Compound & System & Method & Remark & NQCC C_Q for Ga-71 [MHz] \\
\hline
a-InGaZnO (In:Ga:Zn = 2:1:3) & Ga atom (bonded to 4 O at 1.79 to 1.88 Å), pristine, quenched model 3 & HSE06 on r2SCAN geometries & such values missed their lab check; a learned potential made the glass & -13.4 \\